{"formula": "Ga2O3 in the amorphous state", "case": "Ga atom (neighbours O at 1.90, 1.90, 1.92 and 1.98 Å; H at 1.67 Å; nearest metal Ga at 2.74 Å; 1.67 Å from the defect) at an O vacancy holding two H (charge 0; as two H on metals; the missing O was bonded to 4 Ga; nearest metals Ga at 1.8 Å, Ga at 2.1 Å, Ga at 2.2 Å, Ga at 2.3 Å and Ga at 3.2 Å)", "xc": "HSE06 ΔSCF on r2SCAN geometries", "remark": "not checked against measurements; a learned potential made the glass", "Ga 2p XPS binding energy shift vs. the mean over Ga atoms in the defect-free film [eV]": -0.17}
{"formula": "distorted cubic TaN(100) without adsorbates", "case": "N atom (bonded to 2 C and Si, and to Ta of the surface) of intact adsorbed SiMe3(NMe2), adsorbate coverage of 0.65 per nm²", "xc": "r2SCAN ΔSCF on r2SCAN+rVV10 geometries", "remark": "its lab check passed, but had no case like this; the thin slab distorts; the surface is metastable, as it has a lower form; the slab is probably too thin, so it may be 0.4 eV off; at best metastable, as a reacted form is lower", "initial-state contribution to the substrate-referenced nitrogen 1s binding-energy shift [eV]": 0.75}
{"formula": "CH3CH(CH3)N on Al/Ni-terminated NiAl(110)", "xc": "optB88-vdW//rev-vdW-DF2", "remark": "the same calculation in rev-vdW-DF2 missed its lab check", "reaction energy to form it from the gases CH4, NH3 and H2 [eV]": 1.32}
{"formula": "InGaZnO4 in the amorphous state", "case": "24 Zn atoms, quenched, defect-free, sample ID 5", "xc": "r²SCAN", "remark": "not checked against measurements; a learned potential made the glass", "mean initial-state Zn 1s BE shift of the 13 atoms with 4 O nearest neighbors (vs. the overall Zn mean) [eV]": 0.04, "mean initial-state Zn 1s BE shift of the 10 atoms with 5 O nearest neighbors (vs. the overall Zn mean) [eV]": -0.03}
{"formula": "an adlayer of atomic H on Ru/Si-terminated CsCl-type RuSi(110)", "case": "0.97 nm² cell", "xc": "r2SCAN+rVV10//rev-vdW-DF2", "remark": "not checked against measurements", "ΔEf per adsorbate at 1.0 nm^-2 vs. H2(g), mean [eV]": -0.28, "ΔEf per adsorbate at 4.1 nm^-2 vs. H2(g), mean [eV]": -0.35, "ΔEf per adsorbate at 6.2 nm^-2 vs. H2(g), mean [eV]": -0.26, "ΔEf per adsorbate at 8.2 nm^-2 vs. H2(g), mean [eV]": -0.24, "ΔEf per adsorbate at 10.3 nm^-2 vs. H2(g), mean [eV]": -0.24, "ΔEf per adsorbate at 12.3 nm^-2 vs. H2(g), mean [eV]": -0.24}
{"formula": "clean Ge(100)-p(2×2) surface with asymmetric dimers", "case": "surface Ge atom (bonded to 4 Ge; 1.6 Å below the surface's top heavy atom; one of 8 alike)", "xc": "r2SCAN+rVV10", "minimum bond distance r_min(Ge–Ge) [Å]": 2.44, "maximum Ge–Ge bond length [Å]": 2.53}
{"formula": "gaseous BiMe3", "case": "name: trimethylbismuth", "xc": "CCSD(T)//ωB97X-D3(BJ)", "remark": "not checked against measurements", "vertical IP [eV]": 8.39}
{"formula": "amorphous HfO2 with 6.7 OH per nm², after replacing 1.7 OH per nm² by F", "case": "1.20 nm² cell", "xc": "r2SCAN+rVV10", "remark": "from a provisional projection; one patch of a glass that a learned potential made", "F-Hf ICOHP (avg.), added F attached to 1 Hf [eV]": -6.47, "mean BO(F–Hf) by ICOBI, added F bonded to 1 Hf": 0.74}
{"formula": "amorphous oxide of In and Ga in the atomic ratio 1:1", "case": "In atom (neighbours O at 2.09, 2.10, 2.13 and 2.29 Å; nearest metal Ga at 3.10 Å; 1.94 Å from the defect) with the most spin in its sphere at an O vacancy (charge +1; the missing O was bonded to 1 In and 2 Ga; nearest metals Ga at 1.7 Å, In at 1.9 Å, Ga at 2.5 Å, Ga at 3.3 Å and In at 3.4 Å)", "xc": "LAK on r2SCAN geometries", "remark": "a learned potential made the glass; this form is never the stable one in HSE06", "s-like net spin within the atom's PAW radius [electrons]": 0.073, "p contribution to the atom's net spin in its projector augmented-wave (PAW) sphere [electrons]": 0.090, "net spin of d character in the atom's projector augmented-wave sphere [electrons]": 0.007}
{"formula": "amorphous In-Ga-Zn-O (In:Ga:Zn = 2:1:2)", "case": "Ga atom (bonded to 4 O; 3.43 Å from the defect) at an O vacancy holding one H (charge +1; as H on metal; the missing O was bonded to 3 In and 1 Ga; nearest metals Ga at 1.8 Å, In at 2.4 Å, In at 2.5 Å, In at 2.5 Å and Ga at 3.6 Å)", "xc": "HSE06 on r2SCAN geometries", "remark": "such values missed their lab check; a learned potential made the glass", "⁷¹Ga quadrupolar coupling constant C_Q [MHz]": 25.6}
{"formula": "bare W(110)", "case": "inhibitor layer of HCOOH (bound by HCOOH → CHO2* + ½ H2), 1.48 nm² cell", "xc": "optB88-vdW//r2SCAN+rVV10", "remark": "r2SCAN+rVV10 missed its lab check on layers' densities and losses; its electronic state is in doubt; the full layer is bonded otherwise than a lone molecule", "saturation coverage θ_sat (filled until no sites remain or further molecules gain over 1.8 eV less than the first) [molecules per nm²]": 7.4}
{"formula": "isolated slab with 5 metal-atom layers built from bulk ferroelectric Pca21 ZrO2 in the (111) orientation", "case": "polar c axis, F⁻ adsorption on the positive face and F-for-O substitution on the negative face, 2 of each per 46 Å² surface cell", "xc": "r2SCAN+rVV10", "remark": "not checked against measurements", "mean bond length in cation plane 1 from the P+ surface [Å]": 2.118, "mean bond length in cation plane 2 from the P+ surface [Å]": 2.155, "mean bond length in cation plane 3 from the P+ surface [Å]": 2.158, "mean bond length in cation plane 4 from the P+ surface [Å]": 2.154, "mean bond length in cation plane 5 from the P+ surface [Å]": 2.118}
{"formula": "diamond cubic Si", "case": "Sb_Si center", "xc": "HSE06 + a hydrogenic model with r2SCAN's band mass", "remark": "this method missed its lab check", "(+/0) level relative to the valence band maximum [eV]": 1.11, "(+/0) level's depth below the conduction band minimum [eV]": 0.03, "measured": "Si (Fd-3m): defect level above the valence band 1.07 eV (for Sb, donor); Si (diamond, Fd-3m): defect level below the conduction band 0.039 eV (for Sb, donor)"}
{"formula": "3C-SiC", "case": "Cu_C center, relaxed off-site Cu, interstitial–vacancy-like configuration, defect charge +3, excluding scattering by free electrons and holes", "xc": "HSE06 (partly with r2SCAN force constants) + T-matrix and Boltzmann transport", "remark": "the same calculation in r2SCAN missed its lab check on dopants that give free carriers; the defect's scattering is probably a little low; may not be converged in the phonon mesh; from a small supercell, whose images affect the defect strongly", "κ_lat(300 K) at a defect concentration of 1×10¹⁷ cm⁻³ [W/mK]": 536, "phonon heat conductivity for 1 × 10¹⁸ defects per cubic centimetre at 300 K [W/mK]": 501, "κph (T = 300 K, n_def = 1 × 10¹⁹ cm⁻³) [W/mK]": 368, "lattice thermal conductivity at 300 K for a defect concentration of 1 × 10²⁰ cm⁻³ [W/mK]": 178}
{"formula": "layered hexagonal AlN, held flat", "case": "film constrained in plane to the (0001) net of the wurtzite phase, equibiaxial strain +1%", "xc": "r2SCAN+rVV10", "remark": "not checked against measurements", "energy relative to the wurtzite film [meV per formula unit]": 356.3}
{"formula": "gas-phase ion-pair formation e⁻ + SiMe(SH) → SiMe⁺ + SH⁻ + e⁻", "xc": "PBE0-D3(BJ)//ωB97X-D3(BJ)", "remark": "not checked against measurements", "0 K thermochemical threshold energy [eV]": 8.68}
{"formula": "clean RuAl(110) surface", "case": "C atom (in C8H12Pt; bonded to H and 2 C, and to Ru of the surface; C-C 1.46 to 1.47 Å, C-surface Ru 2.16 Å) of reacted Pt(MeCp)Me3 (split into C8H12Pt (on Al and Ru), CH3 (on Al and Ru) and H (on Ru)), adsorbate coverage of 1.00 per nm²", "xc": "PBEsol ΔSCF on r2SCAN+rVV10 geometries", "remark": "not checked against measurements; other products may be lower", "core-level C 1s binding-energy shift (relative to C bonded to H, 2 C and Pt in gaseous Pt(MeCp)Me3, 1.43, 1.43 and 2.33 Å from its heavy neighbours, after adding the adsorbate-free surface's work function) [eV]": -0.75}
{"formula": "fcc Rh symmetric tilt Σ5 (210)/[001] GB with Mn solute", "case": "areal solute density 1/0.81 nm⁻²", "xc": "GGA-PBEsol", "remark": "only its sign in r2SCAN was checked against measurements", "Rice-Wang change in work of separation per solute atom, solute at its most stable site on either fracture surface (negative if embrittling) [eV]": -0.45}
{"formula": "a-Al2O3 slab with 7.2 surface OH per nm²", "case": "MoCl5 adsorbed on a full inhibitor layer of butylsilane (bound by SiH3(nBu) + H* → SiC4H11* + H2; 2.7 per nm²), A = 1.11 nm², P = 10 Pa", "xc": "transition-state theory on optB88-vdW//r2SCAN+rVV10", "remark": "not checked against measurements; one patch of a glass that a learned potential made; the slab has a lower form; with estimated vibrations", "log10 θeq of the intact molecule at 400 °C, neglecting reactions": -6.6}
{"formula": "HI on a (2×2)-O overlayer at hcp hollows on Ru(0001), θ_O = 1/4 ML", "case": "adsorbed as the whole molecule, 0.99 per square nanometre", "xc": "RPBE", "remark": "at best metastable, as a reacted form is lower in r2SCAN+rVV10", "min. d(I–Ru), adsorbate I to surface Ru [Å]": 2.81}
{"formula": "additional lead atom in the amorphous InGaZnO4 matrix", "case": "charge state +4, EF at midgap, averaged over the lowest-energy site of each cell", "xc": "r²SCAN", "remark": "not checked against measurements; a learned potential made the glass", "insertion energy relative to bulk Pb [eV]": -0.29, "solution energy relative to a free Pb atom [eV]": -3.10}
{"formula": "SiHOC(CH3)(CHC(CH3)(O))* → acac* + SiH* on the Si-terminated (011) surface of MnP-type RhSi (b < a < c)", "case": "acac: acetylacetonate", "xc": "optB88-vdW//rev-vdW-DF2", "remark": "not checked against measurements", "reaction energy E_rxn, non-interacting separate adsorbates [eV]": 1.06}
{"formula": "ordered Si0.5Ge0.5", "sg": "F-43m, no. 216", "case": "Ge primary knock-on atom (PKA), primary knock-on atom with 4 bonds to Si, initial kinetic energy 17.2 eV, directed along [-0.08 -1 -0.75], 33° from head-on with a bonded neighbor, aimed 0.6 Å wide of the Ge atom 3.9 Å ahead, one 144-atom simulation at 0 K", "xc": "r2SCAN molecular dynamics", "kinetic energy of the primary knock-on atom at 60.37 fs [eV]": 1.74, "kinetic energy of the primary knock-on atom at 91.18 fs [eV]": 0.35, "kinetic energy of the primary knock-on atom at 134.94 fs [eV]": 0.15, "kinetic energy of the primary knock-on atom at 199.42 fs [eV]": 0.36, "kinetic energy of the primary knock-on atom at 296.75 fs [eV]": 3.36, "kinetic energy of the primary knock-on atom at 444.75 fs [eV]": 0.54}
{"formula": "hexagonal GaN", "case": "Os_Ga center, total spin moment of 2 μB in the +3 charge state and 1 μB in the +2 charge state", "xc": "HSE", "mass-weighted atomic displacement between the relaxed +3 and +2 charge states [amu^½ Å]": 1.73, "maximum displacement of any atom between the q = +3 and q = +2 geometries [Å]": 0.08}